DFT results

ordered Mg0.5Hg0.5S0.25Te0.75 in #160 by DFT (LDA) → calculated band gap 0.00 eV
Ba2YFe3O8 in #123 by DFT (r2SCAN) → calculated band gap 0.00 eV
rock-salt BaO in Fm-3m, +1.5% shear strain between [001] and [110] by sX-LDA → calculated band gap 2.82 eV; vs expt.: unstrained BaO (rocksalt, Fm-3m): band gap = 4.0 eV
NbPdSi in Pnma by HSE12 → calculated band gap 0.00 eV
Ba4SbI5 in #71 by hybrid DFT (HSE06) → calculated band gap 2.03 eV
Sr2La2ZnW2O12 in #148, in the unit cell of Ba2La2ZnW2O12 by HSE03 → calculated band gap 4.45 eV
CaMg5AlGa in #15 by DFT (r2SCAN) → calculated band gap 0.00 eV
InGaAlSb3 in Cm, +3% uniaxial strain along [001], other dimensions held by MS-PBEl → calculated band gap 0.23 eV
Ag4Mg5Ga in #123 by DFT (r2SCAN) (remark: doubtful: it relaxed to a cell whose proportions differ from the given one's by over 8%) → calculated band gap 0.00 eV
fcc Ar in Fm-3m by HSE03 → calculated band gap 9.88 eV; vs expt.: band gap = 14.3 eV (solid, solid, not at room temperature)
ZrNbSi2 in #187, pressure: 5 GPa by DFT (LDA) → calculated band gap 0.00 eV
TiZn2Al5 in #12, -1% (010) biaxial strain by HSEsol → calculated band gap 0.00 eV
AgSeO3 in P21/m, on the lattice of AgTeO3 by GW (G0W0 from PBEsol) → calculated band gap 1.23 eV
R-Nb2O5 in C2/m, -1.2% uniaxial strain along [001] by DFT (r2SCAN) → calculated band gap 2.57 eV; vs expt.: unstrained Nb2O5 (amorphous): band gap = 3.4 eV
K4Pt2Te3Se in Cm, +1.6% biaxial strain in the (100) plane, other dimensions held by TASK → calculated band gap 1.47 eV
CrS in P63/mmc by MS-PBEl (remark: not the ground state) → calculated band gap 0.00 eV
TaO in I-4m2, on the lattice of VO by HISS → calculated band gap 0.00 eV
Ag2SiTe3 in #44, -0.75% [100] uniaxial strain by HSEsol → calculated band gap 0.00 eV
ordered MgSe0.25S0.25Te0.5 in #40 by DD-RSH-CAM → calculated band gap 3.11 eV
C6H3F3 in #15, pressure: 2 GPa by rVV10 → calculated band gap 4.15 eV
MoCrGaC in #164 by rMGGAC → calculated band gap 0.00 eV
Ca2OS in Pmmn by DFT (PBEsol) → calculated band gap 2.31 eV
TiSn2PtS8 in Cm, at 2 GPa by hybrid DFT (HSE06) → calculated band gap 0.26 eV
HfTiN in #129 by hybrid DFT (HSE06) → calculated band gap 0.00 eV
In5GaAlN7 in R3m, -1% uniaxial strain along [0001] by hybrid DFT (HSE06) → calculated band gap 1.71 eV
Co6GaAl5 in #65, +0.5% (001) biaxial strain by HISS → calculated band gap 0.00 eV
Sb2O3 in Pccn, -2.25% uniaxial strain along [001] by HSE06@PBE → calculated band gap 2.79 eV; vs expt.: unstrained Sb2O3 (orthorhombic, Pccn): optical gap = 3.3 eV
Ge2Bi2S2Te3 in #160, +0.8% (0001) biaxial strain by hybrid DFT (HSE06) → calculated band gap 0.82 eV
NbIr in P4/mmm, -1.6% biaxial strain in the (100) plane by DFT (r2SCAN) → calculated band gap 0.00 eV; vs expt.: unstrained NbIr (phase not stated): band gap = 0 eV (a metal, no gap)
YAu2Sn2 in P4/nmm, on the lattice of YCu2Sn2 by DFT (r2SCAN) → calculated band gap 0.00 eV
HfMnCoRh in F-43m by DFT (PBEsol) → calculated band gap 0.00 eV
CrMoP2 in #187, P-6m2 ordering, 6% unlike pairs by hybrid DFT (HSE06) → calculated band gap 0.00 eV